## ordered Ga₀.₂Al₀.₈, (001) thin film, approx. thickness: 12 Å, orientation: {311} (parent cubic basis), substitution: In for outermost Al
PBEsol results
computed bandgap energy: 0.00 eV